Compound  System  Functional  Remark  O K-edge absorption onset shift relative to the same atom without the defect [eV]  O K-edge NEXAFS centroid shift referenced to the same atom without the defect [eV]
InGaZnO₄ in the amorphous phase  O atom (neighbours Ga at 1.87 Å (which has 4 O), Zn at 1.90 Å (3 O), Zn at 1.99 Å (4 O), In at 2.36 Å (5 O); 2.94 Å from the defect) at an O vacancy (charge +2; the missing O was bonded to 1 Ga and 2 Zn; nearest metals Zn at 2.6 Å, Zn at 2.8 Å, Zn at 2.9 Å, Ga at 2.9 Å and Ga at 3.5 Å)  r2SCAN with half a core hole  such values missed their lab check; a learned potential made the glass  0.22  0.01